Simulation summary

crystal  case  method  remark  oxygen-17 quadrupolar coupling C_Q [MHz]  EFG asymmetry parameter η
amorphous oxide with a metal composition of In:Ga:Zn = 2:2:1  O atom (of a hydroxyl; neighbours Ga at 1.96 Å (which has 5 O), In at 2.37 Å (5 O), In at 2.40 Å (6 O); H at 0.976 Å; 0.98 Å from the defect) at interstitial H (charge +1; as a hydroxyl; nearest metals Ga at 2.4 Å, In at 2.6 Å, In at 2.7 Å, In at 3.0 Å and Ga at 3.3 Å)  HSE06 on r²SCAN geometries  such values missed their lab check; a learned potential made the glass; includes a lasting rearrangement of the glass  5.41  0.77